[rev-vdW-DF2] molybdenum film growth reaction Mo(PF3)6(g) + 18 H2O(g) → Mo(s) + 9 O2(g) + 6 PH3(g) + 18 HF(g) (remark: this method missed its lab check, putting depositions too far uphill): electronic reaction energy = 55.11 eV, reaction free energy with each gas at 1 bar (200 °C) = 42.89 eV, reaction free energy with each gas at 1 bar (300 °C) = 40.81 eV, reaction free energy with each gas at 1 bar (400 °C) = 38.74 eV